Calculated properties

We ran PBEsol on MnAu5 (space group #189) (shear strain of +4.5% between the [0001] and [1-100] directions) and found that its theoretical band gap is 0.00 eV.